- Mg<sub>11</sub>As<sub>4</sub>Se<sub>5</sub> (I-4m2), gap: HSE06, wavelength: 589, thickness: 500: an independent-particle absorption spectrum (r²SCAN, shifted to HSE06's gap) theoretical blueshift of the optical absorption onset from the electronic band gap 0.26 eV, real part of the complex refractive index at 589 nm 2.57, optical anisotropy Δn (589 nm) 0.040
- Mn<sub>8</sub>GdSr<sub>7</sub>Se<sub>8</sub>O<sub>48</sub> (P1), gap: own, wavelength: 589, thickness: 500: r²SCAN+U theoretical blueshift of the optical absorption onset from the electronic band gap 1.81 eV, theoretical Kane energy E<sub>P</sub> of the lowest direct interband transition 0.00 eV, real part of the complex refractive index at 589 nm 2.27, optical anisotropy Δn (589 nm) 0.253
- LiNaO (P4/nmm), gap: HSE06, wavelength: 589, thickness: 500: an independent-particle absorption spectrum (r²SCAN, shifted to HSE06's gap) theoretical blueshift of the optical absorption onset from the electronic band gap 0.01 eV, real part of the complex refractive index at 589 nm 1.64, optical anisotropy Δn (589 nm) 0.030
- YKCs<sub>2</sub>H<sub>6</sub> (Fm-3m), gap: HSE06, wavelength: 589, thickness: 500: an independent-particle absorption spectrum (r²SCAN, shifted to HSE06's gap) theoretical blueshift of the optical absorption onset from the electronic band gap 0.00 eV, real part of the complex refractive index at 589 nm 1.75, optical anisotropy Δn (589 nm) 0.000
- Rb2VSe3 (C2/m), gap: HSE06, wavelength: 589, thickness: 500: an independent-particle absorption spectrum (r²SCAN+rVV10, shifted to HSE06's gap) theoretical blueshift of the optical absorption onset from the electronic band gap 0.16 eV, real part of the complex refractive index at 589 nm 2.29, optical anisotropy Δn (589 nm) 0.392
- CaCdBeSO<sub>4</sub>F<sub>4</sub> (I-4m2), gap: HSE06, wavelength: 589, thickness: 500: an independent-particle absorption spectrum (r²SCAN, shifted to HSE06's gap) theoretical blueshift of the optical absorption onset from the electronic band gap 1.14 eV, real part of the complex refractive index at 589 nm 1.56, optical anisotropy Δn (589 nm) 0.044
- Ca<sub>2</sub>Li<sub>3</sub>PN<sub>4</sub> (P2<sub>1</sub>), gap: HSE06, wavelength: 589, thickness: 500: an independent-particle absorption spectrum (r²SCAN, shifted to HSE06's gap) theoretical blueshift of the optical absorption onset from the electronic band gap 0.07 eV, real part of the complex refractive index at 589 nm 2.15, optical anisotropy Δn (589 nm) 0.084
- CsKIn2F6 (Pc), gap: HSE06, wavelength: 589, thickness: 500: an independent-particle absorption spectrum (r²SCAN+rVV10, shifted to HSE06's gap) theoretical blueshift of the optical absorption onset from the electronic band gap 0.17 eV, real part of the complex refractive index at 589 nm 1.66, optical anisotropy Δn (589 nm) 0.016